Simulation summary

compound  space group  system  functional  result
intermetallic TiVTc₂  No. 123  -  isotropic Eliashberg theory in r2SCAN  r2SCAN superconducting transition temperature from isotropic Eliashberg theory including any spin-orbit correction 0.6 K
Si₇C₉  No. 156  -  r2SCAN+rVV10  formation energy per atom -0.08 eV per atom
PbNi₂V₂O₈ (lead nickel vanadate)  No. 110  (100) surface plane  r2SCAN+U  surface formation energy 0.84 J/m2
cadmium titanium molybdenum oxide (CdTiMoO₆)  No. 143  -  r2SCANh  formation energy per atom -2.34 eV per atom
α-SnSe  Pnma  -  phonons at Γ and the response to a field (r2SCAN+rVV10)  low-frequency dielectric constant used as input to AMSET 30.5; effective PO phonon energy ħω_PO 22 meV
Y₂O₂Te (yttrium oxytelluride)  No. 139  -  HSE06  computed electronic band gap 1.65 eV
rhenium osmium boride (ReOs₃B₄)  No. 187  -  r2SCAN  crystallographic density Dx 16.01 g/cm3; energy relative to the most stable decomposition products 33 meV/atom; cohesion energy 7.29 eV per atom; D(EF) 0.33 per eV per atom
In₂SeS  No. 160  -  HSE06  computed electronic band gap 1.48 eV
TmLuO3  R-3  (0001) surface  r2SCAN+rVV10  surface formation energy 2.00 J/m2
pyrochlore scandium disilicate  -  -  r2SCAN0  computed electronic band gap 6.85 eV
hafnium zirconium oxide (Hf₂ZrO₃)  No. 189  -  r2SCAN  incompressibility 222 GPa
lithium zirconium nitride (Li₂Zr₃N₄)  No. 166  spin-orbit: if heavy  r2SCAN with the coupling to phonons  Sommerfeld constant from r2SCAN with any spin-orbit coupling correction included 10.23 mJ/(mol K²)